{"formula": "amorphous In-Ga-O with In:Ga = 2:1", "case": "O atom (bonded to 4 In; to 3 In and 1 Ga without the defect; 3.23 Å from the defect) at interstitial H (charge -1; as a hydroxyl; nearest metals In at 2.4 Å, Ga at 2.4 Å, In at 2.6 Å, In at 2.6 Å and In at 3.1 Å)", "xc": "HSE06 on r2SCAN geometries", "remark": "such values missed their lab check; a learned potential made the glass; metals trap two of the electrons, and in HSE06 such forms are almost never as stable as charge +1; includes a lasting rearrangement of the glass; the sign means little, as η is near 1", "quadrupole coupling C_Q of ¹⁷O [MHz]": -2.92}
{"formula": "Si•(Si₂Ge) dangling bond near the HfO2/SiO2/Si0.5Ge0.5(001) interface with the Si0.5Ge0.5 held to the Si in-plane lattice", "case": "0.5 Å into the Si0.5Ge0.5 from interface 1, the upper (001) face of Si0.5Ge0.5 against SiO2, total charge 0, reaction: Si-H → bare Si + H in a nearby bond", "xc": "hybrid DFT (HSE06)", "remark": "one path at one site in one model; the products have a lower arrangement; this method missed its lab check", "reverse barrier [eV]": 0.67, "reaction energy (final less initial state) [eV]": 1.87}
{"formula": "Ti atom dissolved interstitially in amorphous Ta39Al14N47", "case": "largest-void insertion with ionic relaxation, mean of the per-site values", "xc": "RPBE on r2SCAN geometries", "remark": "not checked against measurements; a learned potential made the glass", "solution energy (against bulk Ti) [eV]": 0.10}
{"formula": "amorphous In-Ga-O with In:Ga = 1:5", "case": "O atom (bonded to 3 Ga; 2.89 Å from the defect) at an O vacancy holding two H (charge +2; as one H on metal and a hydroxyl; the missing O was bonded to 1 In and 2 Ga; nearest metals Ga at 1.8 Å, Ga at 1.9 Å, In at 2.3 Å, Ga at 3.1 Å and Ga at 3.3 Å)", "xc": "HSE06 on r2SCAN geometries", "remark": "such values missed their lab check; a learned potential made the glass", "quadrupole coupling C_Q of ¹⁷O [MHz]": 5.81}
{"formula": "bare β-Si3N4(0001)", "case": "surface N atom (bonded to 2 Si, and to Si of the adsorbate; 0.3 Å below the adsorbate-free surface's top heavy atom) beside the adsorbed product of the step SiCl3* → SiCl2* + Cl* (earlier: Si2Cl6 dissociates at its bond to SiCl3; SiCl3 = trichlorosilyl), coverage 0.67 per nm²", "xc": "r2SCAN+rVV10", "remark": "the surface is metastable, as it has a lower form; the product may have lower forms", "shortest bond length N-Si [Å]": 1.70, "longest bond length N-Si [Å]": 1.76, "bond length N-Si (to the adsorbate) [Å]": 1.84}
{"formula": "the gas-phase ligand exchange ZrHCl3 + AlH3 → ZrH2Cl2 + AlH2Cl", "xc": "ωB97M-V//ωB97X-D3(BJ)", "remark": "not checked against measurements", "reaction enthalpy at 298 K [kJ/mol]": 45.1, "Gibbs energy of reaction at 100 °C and 1 bar [kJ/mol]": 38.1, "Gibbs energy of reaction at 200 °C and 1 bar [kJ/mol]": 35.8, "Gibbs energy of reaction at 300 °C and 1 bar [kJ/mol]": 33.4, "Gibbs energy of reaction at 400 °C and 1 bar [kJ/mol]": 31.0}
{"formula": "Pd", "sg": "Fm-3m", "case": "in tension along [111], other stresses relaxed", "xc": "RPBE", "remark": "not checked against measurements; in r2SCAN an instability sets in before the peak", "engineering tensile strain at the peak stress [%]": 25}
{"formula": "cleavage of the ring–SiH3 bond in cyclo[C(CH3)(SiH3)CHCHCHCH]*, giving (MeCp)* and SiH3*, on the (210) face of HfSi terminated by Si (axes b < c < a)", "xc": "rev-vdW-DF2", "C-Si distance in the transition state (breaking bond) [Å]": 2.80, "magnitude of the transition state's imaginary frequency (rigid slab) [cm-1]": 121, "net Bader charge on the adsorbate in the transition state [e]": -0.81, "zero-point correction to the forward barrier [eV]": -0.06}
{"formula": "amorphous In-Ga-Zn-O (In:Ga:Zn = 3:1:2)", "case": "O atom (bonded to 2 In and 2 Ga; 3.27 Å from the defect) at an O vacancy (charge +2; the missing O was bonded to 1 In, 2 Ga and 1 Zn; nearest metals Zn at 2.2 Å, Ga at 2.3 Å, Ga at 2.4 Å, In at 2.5 Å and Zn at 3.4 Å)", "xc": "LAK on r2SCAN geometries", "remark": "such values missed their lab check; a learned potential made the glass", "quadrupole coupling C_Q of ¹⁷O [MHz]": 2.94}
{"formula": "SiH2I2 adsorbed on bare Cu(100)", "case": "coverage 0.99 per nm², intact", "xc": "r2SCAN+rVV10", "remark": "at best metastable, as a reacted form is lower in r2SCAN+rVV10", "net Bader charge on the adsorbate [e]": -0.24, "work function change on adsorption [eV]": -0.17}
{"formula": "Au(001)/P4mm-KNbO3(001)/Au(001) junction in short circuit", "case": "16 cation planes thick, ending in NbO2 below and KO above, fcc Au strained to fit the film, abrupt single-domain model, polarized toward the top interface, at the interface that the polarization points toward", "xc": "r2SCAN+rVV10", "remark": "not checked against measurements", "areal density of contacts from the film's K to the electrode's Au [per nm²]": 31.7, "shortest length of contacts from the film's K to the electrode's Au [Å]": 3.05, "mean length of contacts from the film's K to the electrode's Au [Å]": 3.77}
{"formula": "amorphous In-Ga-Zn-O (In:Ga:Zn = 4:2:3)", "case": "Ga atom (bonded to 5 O; 3.54 Å from the defect) at an O vacancy holding one H (charge -1; as H on metal; the missing O was bonded to 1 In, 1 Ga and 1 Zn; nearest metals Ga at 1.8 Å, Zn at 2.5 Å, In at 2.6 Å, Zn at 3.0 Å and In at 3.5 Å)", "xc": "HSE06 on r2SCAN geometries", "remark": "such values missed their lab check; a learned potential made the glass; it may ionize in a larger cell; metals trap two of the electrons, and in HSE06 such forms are almost never as stable as charge +1", "quadrupole coupling C_Q of ⁷¹Ga [MHz]": 22.4}
{"formula": "tungsten (110) (clean starting surface, added hydrogen coverage 21.2 nm⁻²)", "case": "recoil ejection of W from the surface, outward normal kick, W site with 10 W-W and 4 W-H bonds to the surface, 1.21 Å down from the uppermost atom, 0.85 nm² surface cell at 0 K", "xc": "DFT (r2SCAN)", "mean length of its W-W bonds to the surface (before the kick) [Å]": 2.94, "mean length of its W-H bonds to the surface (before the kick) [Å]": 1.92, "Bader charge of the kicked W (before the kick) [e]": 0.56, "mean Bader charge of the H bonded to it (before the kick) [e]": -0.32, "mean Bader charge of the W bonded to it (before the kick) [e]": 0.28}
{"formula": "MgO", "sg": "Fm-3m", "case": "N on O's site next to Na on Mg's site, charge +1, spin 1/2, about Cs symmetry, nucleus: Mg with 5 O at 1.93 to 2.15 Å and 1 N at 1.97 Å, 1.97 Å from the atom with the most spin", "xc": "r2SCAN on HSE06 geometries", "remark": "this charge is never the stable one", "quadrupole coupling eQVzz/h of ²⁵Mg [MHz]": 11.2, "net spin on the atom (in its Voronoi cell) [electrons]": -0.004}
{"formula": "ferroelectric orthorhombic HfO2", "case": "substitutional W impurity at the Hf site (W_Hf), net magnetization 0 μB (q = +2), 1 μB (q = +1)", "xc": "hybrid DFT (HSE06)", "remark": "such values missed their lab check", "emission width at 0 K (electron capture at charge +2) [eV]": 0.52, "emission width at 0 K (hole capture at charge +1) [eV]": 0.51}
{"formula": "pristine Cu2O (111) facet", "case": "surface Cu atom (bonded to H and O; 1.0 Å below the adsorbate-free surface's top heavy atom; one of 2 alike) beside reacted SiH4 (split into SiH3 (on Cu and O) and H (on Cu)), adsorption density 0.81 nm⁻²", "xc": "HSE06 ΔSCF on r2SCAN+rVV10 geometries", "remark": "its lab check passed, but had no case like this; another termination may be more stable; the surface is metastable, as it has a lower form; includes a rearrangement of the slab; its calibration, in a metal, may not carry over; other products may be lower; less sure for a transition metal in a compound", "core-level Cu 2p3/2 binding energy (from the vacuum level of the adsorbate-free surface, calibrated to one measured line) [eV]": 937.94}